Computed values

We ran SevenNet-0 (machine-learned potential) on Sn2Ge2STe3 (R3m) and found that its lowest optical phonon at the zone centre (negative if imaginary) is 30.05 cm⁻¹.

When InSbS4 (P2/m) is calculated with HSE06+D3, the shortest distance from In to its first shell of neighbours is 2.596 Å and the longest distance from In to its first shell of neighbours is 2.639 Å.

When SrLi2GeS2Se2 (C2) is calculated with MS0, the volume is 22.8 Å³ per atom.

We ran optB88-vdW on In2GaP3 (I-4m2) (at 4 GPa) and found that its computed smallest direct gap is 0.866 eV.

When Ir2PdIn2Ga (I4mm) is calculated with PBEsol, the energy of formation is -0.27 eV per atom.

We ran r²SCAN on Ti2TaMoNb2C6 (C2) ((001) biaxial strain, ε∥ = -1.5%, ε⊥ = 0) (remark: without LO-TO splitting) and found that its top optical phonon is 740 cm⁻¹.

When HgZnSe2 (Cm) (2 GPa) is calculated with PBEsol (remark: without LO-TO splitting), the top optical phonon is 229 cm⁻¹.

When Cu3TaS2Te2 (Cmm2) is calculated with LDA (remark: doubtful: it includes the strain energy of another functional's geometry), the energy of formation is -0.36 eV per atom.